First-principles data

With r²SCAN, we obtain for AgRu3Sc4 in P4/mmm, #123 a formation energy of -0.55 eV atom⁻¹.

With r²SCAN, we obtain for GaZn2Mn in P4/mmm, #123 a formation energy of -0.13 eV atom⁻¹.

Calculations on Sn4Au4Hf3 in I-42m, #121 with r²SCAN yield a formation energy of -0.43 eV atom⁻¹.

With r²SCAN, we obtain for Zr3C2Bi in P63/mmc, #194 a formation energy of -0.86 eV atom⁻¹.